Task: estimate the scalar-relativistic MP2 result for a two-atom system of uncharged Si and P in free space (lowest-energy spin-unrestricted solution found) (remark: unlike r2SCAN's).
Answer: twice the total spin projection (2S_z) at 0.3 Å 3

Q: What does r²SCAN+rVV10 give for the reaction Si-O + HCl → Si-Cl + H-O of one molecule with one Si-O bond in non-crystalline SiO2 (in the pre-reactive complex for attack at Si in 4-fold O coordination, at a typical 1.61 Å bond to a leaving O that links 2 Si at an angle of 158°) (remark: a learned potential made the glass)?
A: The distance of the departing oxygen atom from the attacked silicon atom is 1.61 Å, the interatomic distance from the attacked Si center to the Cl of the reacting molecule is 3.54 Å, the interatomic distance between the reacting molecule's Cl and the migrating H is 1.29 Å and the distance between the leaving-group oxygen and the transferring hydrogen is 2.69 Å.

Task: estimate the rev-vdW-DF2 result for a 3-layer stack of InSe in AbbA CaaC AbbA stacking (site letters run upward, anions uppercase, external field D/ε0 measured along the upward normal, nuclei fixed, step = V_above − V_below in vacuum once the external field's own potential is taken out) (remark: not checked against measurements).
Answer: electrostatic potential difference at -2 V/nm (above minus below, excluding the applied field's own drop) -4482.5 mV, electrostatic potential difference at -1 V/nm (above minus below, excluding the applied field's own drop) -2239.7 mV, electrostatic potential difference at -0.4 V/nm (above minus below, excluding the applied field's own drop) -895.9 mV, electrostatic potential difference at 0 V/nm (above minus below, excluding the applied field's own drop) 0.0 mV, electrostatic potential difference at 0.4 V/nm (above minus below, excluding the applied field's own drop) 895.9 mV and electrostatic potential difference at 1 V/nm (above minus below, excluding the applied field's own drop) 2239.6 mV

Q: What does r²SCAN-D4//ωB97X-D3(BJ) give for gaseous MgCl(NHtBu) (name: (tert-butylamido)chloromagnesium) (remark: not checked against measurements)?
A: The vertical ionization potential is 7.89 eV, the IE_ad is 7.63 eV, the EA_ad is 0.77 eV and the anion vertical electron detachment energy (VEDE) is 1.46 eV.

Q: What does optB88-vdW//rev-vdW-DF2 give for Ru(10-11): C2H6* → 2 CH3* (remark: not checked against measurements)?
A: The reaction energy with each species adsorbed separately is -0.49 eV.

Q: What does HSE06 on r²SCAN geometries give for an O atom (bonded to 4 In; 2.80 Å from the defect) at an O vacancy (charge +2; the missing O was bonded to 3 In and 1 Zn; nearest metals Zn at 2.5 Å, In at 2.6 Å, In at 2.7 Å, In at 2.7 Å and In at 3.0 Å) in amorphous In-Zn oxide (In:Zn = 5:1) (remark: such values missed their lab check; a learned potential made the glass)?
A: The electric quadrupole coupling constant C_Q of the O-17 nucleus is -2.18 MHz.

Task: estimate the r2SCAN result for an O atom (bonded to 2 In and 1 Ga; 3.21 Å from the defect) at interstitial H (charge -1; as a hydroxyl; nearest metals Ga at 2.5 Å, Zn at 2.5 Å, In at 2.6 Å, In at 2.6 Å and Zn at 3.3 Å) in amorphous InGaZnO4 (cooled at 3 K/ps) (remark: such values missed their lab check; a learned potential made the glass; it may ionize in a larger cell; metals trap two of the electrons, and in HSE06 such forms are almost never as stable as charge +1).
Answer: electric quadrupole coupling constant C_Q of the O-17 nucleus 4.36 MHz and EFG asymmetry parameter η 0.33

Q: What does PBE0-D3(BJ) give for gaseous SbH2(OtBu)?
A: The permanent electric dipole moment is 0.91 D, the orbital energy of the HOMO is -7.36 eV, the calculated energy difference between the LUMO and the HOMO is 6.46 eV, the vibrational zero-point energy is 365.1 kJ/mol, the standard molar entropy S°_m(298 K) is 392 J/(mol K) and the harmonic IR peak position of the most intense band is 1913 cm^-1.

Task: estimate the HSE06 (partly with r²SCAN force constants) + T-matrix result for Bi at a substitutional site (Bi(Si)) in diamond cubic silicon (q = +1) (remark: not checked against measurements; from a small supercell, whose images affect the defect strongly).
Answer: phonon-scattering resonance frequency f_res 2.1 THz

Q: What does harmonic transition-state theory on RPBE//rev-vdW-DF2 give for the reaction HCN* → CH* + N* on Ir(111) precovered with 3.9 C per nm² (1.03 nm² cell) (remark: the barrier may be too high, as the path starts above the reactants' lowest state; the layer rearranges into a higher form than its reference, and a lower one may exist; the search may have missed a lower arrangement of the layer)?
A: The log10 of the forward rate constant in s⁻¹ at 200 °C is -5.5, the log10 of the forward rate constant in s⁻¹ at 300 °C is -2.5, the log10 of the forward rate constant in s⁻¹ at 400 °C is -0.4, the log10 k_b (s⁻¹ per site, unit coverages) at 300 °C is -1.8 and the log10(s_r) at 300 °C, with s_r the reactive sticking coefficient without blocking by the layer is -14.9.

Task: estimate the RPBE//rev-vdW-DF2 result for AlH(CH3)F* → AlHF* + CH3* on Al/Rh-terminated RhAl(110) (remark: this method puts whole depositions too far uphill; a bond is so stretched that an adsorbate may be little more than its pieces).
Answer: reaction energy with each species adsorbed separately 0.49 eV

Task: estimate the B2GP-PLYP-D3(BJ)//ωB97X-D3(BJ) result for gaseous In(NH2)3 (name: triamidoindium) (remark: not checked against measurements).
Answer: vertical ionization potential 8.98 eV, IE_ad 8.36 eV, EA_ad 0.47 eV and anion vertical electron detachment energy (VEDE) 1.26 eV